Within ωB97M-V without VV10//ωB97X-D3(BJ), gaseous TaCl5(NCMe) (name: (acetonitrile)pentachlorotantalum) is found to have a permanent electric dipole moment of 7.86 D.